a-WO3 surface (4.1 OH nm⁻²) representing the native oxide of tungsten, reaction C5H13O3Si* + H2 → C5H14O3Si + H* at a full inhibitor layer of trimethoxy(propyl)silane (bound by Si(nPr)(OMe)3 + H* → SiC5H13O2* + CH4O; 2.0 per nm²), 1.46 nm² supercell / r²SCAN+rVV10 (remark: one patch of a glass that a learned potential made; the reference surface relaxed to a lower form) / H–O separation at the saddle point for the bond that forms 1.22 Å / H–W separation at the saddle point for the bond that forms 1.86 Å / H-H separation in the transition state, bond broken in the reaction 0.98 Å / dTS(O–W) of the bond cleaved in the reaction 2.20 Å / TS imaginary frequency (lower bound) 877 cm-1 / ZPE contribution to the energy of the transition state measured from the separated reactants 0.12 eV
hydroxylated monoclinic ZrO2(-111), with 4.5 bridging OH per nm², carrying the product of O-H* + MoO2(acac)2 → O-MoO2(acac)* + Hacac, reaction MoO2(acac)* + H2 → MoHO(OH)(acac)*, 1.33 nm² cell / r²SCAN+rVV10 / H–O separation at the saddle point for the bond that forms 1.25 Å / Mo–H separation at the saddle point for the bond that forms 1.95 Å / H-H separation in the transition state, bond broken in the reaction 1.00 Å / TS imaginary frequency (lower bound) 1378 cm-1